DFT results

formula	space group	system	functional	surface energy [J m⁻²]	experiment
rock-salt NaF	Fm-3m	(001) surface, 9.3 Å film	PBEsol	0.29	-
face-centered cubic titanium(110)	-	d_slab = 14.3 Å	MACE-MPA-0 (machine-learned potential)	1.88	Ti (phase not stated): mean surface energy = 1.7 J/m² (high temperature, printed temperature unit doubtful)